First-principles data

- β-Si3N4(0001) with 6.0 NH2 and 6.0 NH per nm², band of the antisymmetric N-H stretch of NH2 bonded to Si (one mode per cell) at the reacting site after the step N-H* + HfBr4 → N-HfBr3* + HBr, 1.5 nm² cell: PBEsol (remark: such values missed their lab check in r2SCAN+rVV10; the product may have lower forms) harmonic vibrational frequency 3507 cm⁻¹